Calculated properties

[r2SCAN] ordered Hf0.5Zr0.5O2 (Cmmm, #65), Cu_i (remark: this charge state isn't settled): copper Bader net charge at a total defect charge of +3 = 1.35 e